Mg7PbS6Se2 (space group P3m1, No. 156), on the lattice of CdMg7S6Se2 / r2SCANh / theoretical band gap: 2.37 eV
Ti4N3SO (space group Cm, No. 8), +1.6% biaxial strain in the (001) plane, other dimensions held / DFT (PBEsol) / theoretical band gap: 0.00 eV
intermetallic Mn2CuAu3 (space group Cmmm, No. 65) / mTASK / theoretical band gap: 0.00 eV
strontium iron bismuth oxide (Sr3FeBi2O9) (space group P-3m1, No. 164) / HSE06 hybrid DFT / theoretical band gap: 0.00 eV
brownmillerite In2Sr2O5 (space group Ima2, No. 46), -1.6% biaxial strain in the (100) plane / HSE06 hybrid DFT / theoretical band gap: 2.24 eV
intermetallic Cd2Zn3Ga3 (space group R32, No. 155), +1% biaxial strain in the (0001) plane / HSE06 hybrid DFT / theoretical band gap: 0.00 eV
C20H14N2 (space group P-1), at 2 GPa / DD-RSH-CAM / theoretical band gap: 3.60 eV
CaSiSeO6 (space group P312, No. 149) / DD-PBE0 / theoretical band gap: 6.15 eV
C5H5NTe3 (space group P-1, No. 2) / PBE0-1/3 / theoretical band gap: 1.69 eV
potassium lithium manganese hydride (K2LiMnH6) (space group P-3m1, No. 164) / GW (G0W0 from r2SCAN) / theoretical band gap: 2.50 eV
magnesium zirconium tin nitride (Mg2ZrSnN4) (space group P2/m, No. 10) / PBE0 / theoretical band gap: 3.37 eV
indium zinc vanadium fluoride (InZnVF6) (space group P312, No. 149), no spin / r2SCAN meta-GGA (remark: doubtful: the gap is so narrow that the bands may be crossed or inverted) / theoretical band gap: 0.02 eV
ordered Rb0.5K0.5CuC2 (space group P-4m2, No. 115), at 6 GPa / DFT (PBEsol) / theoretical band gap: 0.78 eV
barium calcium ruthenium selenide (Ba3CaRu2Se9) (space group P-3m1, No. 164) / HSE06 hybrid DFT / theoretical band gap: 0.00 eV
titanium ruthenium nickel silicide (TiRuNiSi3) (space group Pm, No. 6) / HISS / theoretical band gap: 0.00 eV
gold indium antimonide (Au2In2Sb) (space group P-3m1, No. 164) / MS2 / theoretical band gap: 0.00 eV
intermetallic Nb2Rh (space group Fmmm, No. 69) / HISS / theoretical band gap: 0.00 eV
anorpiment (As2S3) (space group P-1), at 2 GPa / HSEsol / theoretical band gap: 2.33 eV [measured: As2S3 (phase not stated) at ambient pressure: band gap 2.6 eV]
tin antimonide (SnSb3) (space group R-3m, No. 166), +1% uniaxial strain along [11-20] / r2SCAN meta-GGA / theoretical band gap: 0.00 eV
Sr3MoO6 (space group C2/m), at 20 GPa / CAM-B3LYP / theoretical band gap: 6.97 eV
ordered YAl1.5Ga0.5N3 (space group P4mm, No. 99), at 5 GPa / r2SCAN meta-GGA / theoretical band gap: 0.00 eV
silver gold chloride (AgAuCl4) (space group C2/m, No. 12), +4.5% uniaxial strain along [001] / evGW0@r2SCAN / theoretical band gap: 3.14 eV
intermetallic TiRuAl5 (space group P4/mmm, No. 123), -1% biaxial strain in the (001) plane / r2SCAN meta-GGA / theoretical band gap: 0.00 eV
Li2NiO2 (space group P-3m1), spins up-up-down / HSE06 hybrid DFT / theoretical band gap: 4.94 eV